Computed values

[r2SCAN+rVV10] fluorinated α-Al2O3(0001) with 10.2×10¹⁴ F/cm², top Al atom (originally bonded to 3 F and 3 O) carrying 2 I (the surface has 2 F fewer), reconstructed surface, 1.37 nm² cell (remark: a state may be metastable; the surface has many rebuilt forms, and lower ones may exist): outward displacement Δz of the aluminum atom = 0.04 Å